Computed values

- a-InGaZnO4 at a low density of 4.75 g/cm³, H atom (neighbours Ga at 1.57 Å (which has 3 O), In at 2.28 Å (4 O); nearest O at 2.45 and 2.66 Å) at interstitial H (charge -1; as H on metal; nearest metals Ga at 1.6 Å, In at 2.3 Å, Zn at 2.7 Å, Ga at 3.0 Å and Ga at 3.0 Å): HSE06 on r2SCAN geometries (remark: such values missed their lab check, which had only other elements; a learned potential made the glass; usually not the lowest form at this charge; includes a lasting rearrangement of the glass) quadrupole coupling C_Q of ²H 0.070 MHz, field-gradient asymmetry η 0.17